DFT results

| formula | symmetry | case | functional | remark | isotropic hyperfine parameter a for ²⁷Al [MHz] | axial hyperfine coupling constant b of ²⁷Al with A∥ = a + 2b [MHz] |
|---|---|---|---|---|---|---|
| AlN | - | substitutional Ge impurity at the N site, charge 0, spin 1/2, about C1 symmetry, nucleus: Al with 4 N at 1.87 to 1.90 Å, 4.83 Å from the atom with the most spin | DFT-HSE06 | rough, as it's sensitive to the k-mesh; the isotropic part lacks core polarization | 5.44 | 1.71 |
| alpha-Al2O3 | R-3c, rhombohedral | substitutional Sn impurity at the Al site, charge 0, spin 1/2, about C3 symmetry, nucleus: Al with 6 O at 1.82 to 1.99 Å, 3.19 Å from the atom with the most spin, mean of 3 alike | DFT-HSE06 | this charge is never the stable one; the isotropic part lacks core polarization | -2.80 | 0.44 |